## Cu4Bi (I4/m)
PBEsol+D3(BJ) results
remark: doubtful: it includes the strain energy of another functional's geometry
ΔEf: 0.19 eV atom⁻¹

## CHfNb (R3m, #160)
PET-OMAD-S (machine-learned potential) results
ΔEf: -0.61 eV atom⁻¹

## FeSc (Pm-3m, #221)
PET-OMat-S (machine-learned potential) results
ΔEf: -0.01 eV atom⁻¹

## InAl5AsSb5 (P3m1)
PET-OMat-S+D3(BJ) (machine-learned potential) results
ΔEf: -0.09 eV atom⁻¹

## CaCdSe7Zn5 (R3m, #160)
r2SCAN results
ΔEf: -0.96 eV atom⁻¹

## MgCuInTe2S (Cm)
LDA results
ΔEf: -0.53 eV atom⁻¹

## AlMoTi (P6_3/mmc, #194)
PBEsol results
ΔEf: -0.27 eV atom⁻¹

## Al3Co4Ti (I4/mmm, #139)
r2SCAN results
ΔEf: -0.56 eV atom⁻¹

## ordered AgAl0.5Ga0.5STe (P1, #1)
BEEF-vdW results
ΔEf: -0.48 eV atom⁻¹

## SrTiP2O8 (C2/m)
PBEsol results
ΔEf: -2.79 eV atom⁻¹

## BaBiCaO6Sb (R3, #146)
r2SCAN+D3(BJ) results
ΔEf: -2.26 eV atom⁻¹

## TaTiW6 (Amm2, #38)
r2SCAN+SOC results
ΔEf: -0.06 eV atom⁻¹

## CsRb3I8 (Cm)
HSE06 results
remark: doubtful: it includes the strain energy of another functional's geometry
ΔEf: -1.19 eV atom⁻¹

## HfN2NbZr (R3m, #160)
LDA results
ΔEf: -1.68 eV atom⁻¹

## ordered GaP0.25As0.25Sb0.5 (R3m, #160)
SevenNet-l3i5 (machine-learned potential) results
ΔEf: -0.21 eV atom⁻¹

## Mn5Hg3S8 (P3m1)
PET-OMat-S (machine-learned potential) results
remark: not the ground state
ΔEf: -0.38 eV atom⁻¹

## As4AuIn4Sb (Imm2, #44)
MACE-MPA-0 (machine-learned potential) results
ΔEf: -0.15 eV atom⁻¹

## CuRh2RuTi8 (I4/mmm, #139)
r2SCAN results
ΔEf: -0.51 eV atom⁻¹

## Br4Ca3PbTe2 (Pm, #6)
r2SCAN results
remark: doubtful: it includes the strain energy of another functional's geometry
ΔEf: -1.88 eV atom⁻¹

## MgSn2 (C2/c, #15)
r2SCAN results
ΔEf: 0.04 eV atom⁻¹

## LaLiSe2 (R-3m, #166)
PBEsol results
ΔEf: -1.71 eV atom⁻¹

## Cl5Cs2GeI (I4mm, #107)
N12 results
ΔEf: -1.28 eV atom⁻¹

## Na2P2Th (P-3m1, #164)
PBEsol results
ΔEf: -0.84 eV atom⁻¹

## Cu2In2Sn (P-3m1)
r2SCAN results
ΔEf: 0.09 eV atom⁻¹